Simulation summary

rev-vdW-DF2 run on Ru(cyclo[CH2CHCHCHCHCH])(CO)3 adsorbed on Ru(10-11) (remark: this method missed its lab check; some starts fell apart, so it may be short-lived) finished: formation energy ΔEf with respect to solid ruthenium and gaseous CH₄, H₂O and H₂ = 7.69 eV
r2SCAN+rVV10 run on (0001)-oriented wurtzite GaN between short-circuited silicon-terminated CoSi₂(111) electrodes, 8 cation layers in the film, CoSi₂ (CaF2 prototype) strained to the film's in-plane lattice, sharp-interface monodomain model (remark: not checked against measurements; an electrode reconstructed; a band edge is near the Fermi level in r2SCAN+rVV10, so carriers may spill into the film) finished: bulk-normalized out-of-plane polarization at the film's midplane = 102 %
DD-PBE0 on HSE06 geometries run on GaN (gallium nitride), vacancy-B pair (V_Ga–B_Ga), charge 0, spin 3/2, about C1 symmetry, nucleus: Ga with 4 N at 1.93 to 1.99 Å, 1.99 Å from the atom with the most spin (remark: the isotropic part lacks core polarization) finished: ⁶⁹Ga isotropic hyperfine coupling = -30.9 MHz, Ga-69 dipolar hyperfine constant A_dip (A∥ = A_iso + 2A_dip) = -0.45 MHz
transition-state theory on rev-vdW-DF2//r2SCAN+rVV10 run on methylated amorphous SiO2 (a model of SiOCH), with 2.8 Si-CH3 and 1.4 OH per nm², dicarbonyl(cyclopentadienyl)(ethyl)ruthenium adsorbed, 1.45 nm² cell, gas at 10 Pa (remark: not checked against measurements; one patch of a glass that a learned potential made; the slab may have a lower form) finished: log10 θeq of the intact molecule at 250 °C, neglecting reactions = -8.6
DFT-r2SCAN run on amorphous mixed oxide of indium, gallium and zinc in the atomic proportions 2:1:2, O atom (bonded to 2 In and 2 Zn; 3.17 Å from the defect) at an O vacancy (charge +2; the missing O was bonded to 2 In and 2 Zn; nearest metals In at 2.4 Å, Zn at 2.7 Å, In at 2.8 Å, Zn at 3.2 Å and In at 3.6 Å) (remark: such values missed their lab check; a learned potential made the glass; includes a lasting rearrangement of the glass) finished: ¹⁷O quadrupole coupling C_Q (eQV_zz/h) = 2.91 MHz, electric field gradient asymmetry parameter = 0.36
r2SCAN+rVV10 run on clean (111) surface of iridium, F atom (bonded to Ir of the surface; one of 2 alike) of reacted F2 (split into 2 × F (on Ir)), θ = 0.98 nm⁻² (remark: other products may be lower) finished: F–Ir bond length to the surface = 1.93 Å, vertical distance above the highest heavy atom of the adsorbate-free surface = 2.0 Å
HSE06 ΔSCF on r2SCAN+rVV10 geometries run on hydroxylated α-Al₂O₃(0001) (15.3 bridging OH/nm²), C atom (in C4H12NSi; bonded to N and 3 C) of the adsorbed product of the step O-H* + SiH2(NHtBu)2 → O-SiH2(NHtBu)* + tBuNH2, θ = 0.73 nm⁻² (remark: its lab check passed, but had no case like this; the product may have lower forms) finished: C 1s binding energy (referenced to the vacuum level of the adsorbate-free surface, calibrated to one measured line) = 290.75 eV
r2SCAN+rVV10 run on planar-constrained hexagonal h-Al₀.₇₅Sc₀.₂₅N with 12.5% of the cations replaced by Gd, 0 GPa, Al₃₀Sc₁₂Gd₆N₄₈ quasirandom supercell, single configuration finished: effective CN of Al = 4.3, mean Al bond length = 1.979 Å, effective CN of Gd = 4.8, mean Gd bond length = 2.263 Å, effective CN of Sc = 4.8, mean Sc bond length = 2.126 Å